DFT results

When Bi4NiCoO8 (space group P-4) is calculated with r2SCAN+U, the largest atomic moment is 2.60 μB, the magnetisation is 0.00 T and the lead of parallel spins over the best other order is -6 meV per magnetic atom.

When La3EuO4Se2 (space group P3m1) is calculated with r²SCAN (remark: the magnetic order is undecided), the largest atomic moment is 6.08 μB, the magnetisation is 0.35 T, the size of the spin polarisation at Fermi level is 81 % and the lead of parallel spins over the best other order is 0.0 meV per magnetic atom.